DFT results

Calculations on BaSrGe3 (space group #63) with PET-OMAD-S (machine-learned potential) (remark: without LO-TO splitting) yield a maximum zone-center phonon frequency (no LO-TO splitting) of 234 1/cm.